DFT results

Task: estimate the DFT (r2SCAN) result for trigonal NNp2 in #164.
Answer: average volume per atom 14 Å^3/atom

Q: What does DFT (r2SCAN) give for monoclinic Cu2SiS3 in Cc?
A: The avg. Bader vol. (Cu) is 13.4 Å3, the avg. Bader vol. (Si) is 6.5 Å3 and the avg. Bader vol. (S) is 23.8 Å3.